Computed values

With scalar-relativistic LDA, we obtain for a two-atom system of uncharged H and P in free space (classical trajectories on the repulsive branch of the lowest potential curve found, at the stated c.m. energy) (remark: not checked against measurements) a diffusion cross-section Q⁽¹⁾ at E = 100 eV of 0.723 Å², a diffusion cross-section Q⁽¹⁾ at E = 300 eV of 0.267 Å², a diffusion cross-section Q⁽¹⁾ at E = 1000 eV of 0.0735 Å² and a diffusion cross-section Q⁽¹⁾ at E = 3000 eV of 0.0186 Å². With ωB97X-D3(BJ), we obtain for gaseous InMeCl (name: chloro(methyl)indium) a zero-point energy EZP of 0.978 eV, a lowest harmonic vibrational frequency of 74 1/cm and a largest harmonic wavenumber of 3201 1/cm. With optB88-vdW//rev-vdW-DF2, we obtain for Al(C2H5)I2 adsorbed on Al/Sc-terminated Al3Sc(111) (remark: the same calculation in rev-vdW-DF2 missed its lab check on binding energies; some starts fell apart, so it may be short-lived) a Gibbs free energy change on adsorption (harmonic) at 200 °C and 10 Pa of -0.99 eV, a Gibbs free energy change on adsorption (harmonic) at 300 °C and 10 Pa of -0.71 eV and a Gibbs free energy change on adsorption (harmonic) at 400 °C and 10 Pa of -0.43 eV. Calculations on the reaction Ta(N(CH3)2)2(NH3)* → Ta(HN(CH3)2)(N(CH3)2)(NH2)* on N-terminated ε-TaN(10-11) with r2SCAN+rVV10//rev-vdW-DF2 (remark: this method puts whole depositions too far uphill) yield a reaction energy relative to isolated adsorbed species, without coadsorbate interactions of -0.04 eV.